[PBEsol] Pt5Cu6Zn (Immm) (remark: doubtful: the average over energy may be far from the value at the Fermi level itself, and can even change the other way): mean density of states in a window of roughly ±0.4 eV centred on EF = 0.648 states/eV per atom
[revTPSS] W2Si (#140), neutral C interstitial defect (C_{i}), supercell size: 24 atoms: mean density of states in a window of roughly ±0.4 eV centred on EF = 0.532 states/eV per atom
[rVV10] MnFe2Pd4Ni5 (P4/mmm), Pt substituting for Ni (next to 4 Mn and 8 Ni), 20% Pt: mean density of states in a window of roughly ±0.4 eV centred on EF = 0.879 states/eV per atom, spin polarization near EF = -35.65 %, net magnetic moment of the simulation cell (spin only) = 13.73 Bohr magnetons, max. atomic spin moment ms = 3.361 Bohr magnetons
[PBEsol] TiW7 (#229), Mg substituting for Ti (MgTi), 1/4 substitution: mean density of states in a window of roughly ±0.4 eV centred on EF = 0.569 states/eV per atom
[HISS] Sr2Pt6BSb (R-3m), P substituting for B, 1 in 4: mean density of states in a window of roughly ±0.4 eV centred on EF = 0.311 states/eV per atom
[PBEsol] Sc2MnNi2 (#12), Pt substituting for Ni (PtNi), 1/12 substitution: mean density of states in a window of roughly ±0.4 eV centred on EF = 0.944 states/eV per atom, spin polarization near EF = 0.04 %, net magnetic moment of the simulation cell (spin only) = 0.132 Bohr magnetons, max. atomic spin moment ms = 2.999 Bohr magnetons
[HSE06] Mg2ScTi3S8 (#166), Se substituting for S (SeS) (next to 1 Mg and 3 Ti), 1/16 substitution (remark: doubtful: the average over energy may be far from the value at the Fermi level itself, and can even change the other way): mean density of states in a window of roughly ±0.4 eV centred on EF = 0.383 states/eV per atom
[LDA] La5Ga2Sn (#140), neutral Sn-on-Ga antisite (SnGa), supercell size: 32 atoms: mean density of states in a window of roughly ±0.4 eV centred on EF = 1.143 states/eV per atom
[LDA] La2Pd3InGa4 (#21): mean density of states in a window of roughly ±0.4 eV centred on EF = 0.588 states/eV per atom
[PBEsol] Nb5Si3 (#69), Ir substituting for Nb (IrNb) (site 1 of 3), 1/20 substitution: mean density of states in a window of roughly ±0.4 eV centred on EF = 0.469 states/eV per atom
[r2SCAN] Heusler MnPd2In, Fe substituting for Mn (FeMn), 1/8 substitution (remark: doubtful: the run may have ended in a false, metastable or unconverged electronic or spin state): mean density of states in a window of roughly ±0.4 eV centred on EF = 0.442 states/eV per atom, spin polarization near EF = -21.88 %
[HSE12] Ge3SiC (Cm), P substituting for C (next to 3 Ge and 1 Si), 1 in 6: mean density of states in a window of roughly ±0.4 eV centred on EF = 0.084 states/eV per atom
[PBEsol] Ba2Zn4AlSn3 (#115) (remark: doubtful): mean density of states in a window of roughly ±0.4 eV centred on EF = 0.274 states/eV per atom
[optB88-vdW] rock-salt GaTe (Fm-3m), Pt substituting for Ga, 1 in 27 (remark: doubtful): mean density of states in a window of roughly ±0.4 eV centred on EF = 0.410 states/eV per atom
[LDA] CaNiCN (#129): mean density of states in a window of roughly ±0.4 eV centred on EF = 0.306 states/eV per atom
[r2SCAN+SOC] Ba2Pt3AgSn4 (#115): mean density of states in a window of roughly ±0.4 eV centred on EF = 0.482 states/eV per atom
[optB88-vdW] V3S4 (#176): mean density of states in a window of roughly ±0.4 eV centred on EF = 0.593 states/eV per atom
[r2SCAN+SOC] Ti4GaAlN2 (#187), neutral Al-on-Ti antisite (AlTi) (site 2 of 2), supercell size: 32 atoms: mean density of states in a window of roughly ±0.4 eV centred on EF = 0.404 states/eV per atom
[r2SCAN] TiCu2 (Cmcm), (010) surface, 9.0 Å film: mean density of states in a window of roughly ±0.4 eV centred on EF = 0.628 states/eV per atom
[PBEsol] Zr2V2MoIr (#63): mean density of states in a window of roughly ±0.4 eV centred on EF = 0.884 states/eV per atom, alloy formation enthalpy from the P63/mmc parent compounds Zr2V3Ir and Zr2Mo3Ir = -24.17 meV atom⁻¹
[r2SCAN] ordered Hf0.5Ti0.5N (#166): mean density of states in a window of roughly ±0.4 eV centred on EF = 0.399 states/eV per atom
[SOGGA] Co3NiSi2 (#31), neutral Si vacancy (VSi) (next to 8 Co and 2 Ni), supercell size: 24 atoms: mean density of states in a window of roughly ±0.4 eV centred on EF = 1.005 states/eV per atom, spin polarization near EF = -30.19 %, net magnetic moment of the simulation cell (spin only) = 8.426 Bohr magnetons, max. atomic spin moment ms = 0.960 Bohr magnetons
[r2SCAN] 2H-TaSe2, Cu substituting for Ta (CuTa), 1/8 substitution: mean density of states in a window of roughly ±0.4 eV centred on EF = 0.466 states/eV per atom
[r2SCAN] BaYCu2Ge2 (#164), Rb substituting for Ba (RbBa), 1/4 substitution: mean density of states in a window of roughly ±0.4 eV centred on EF = 0.398 states/eV per atom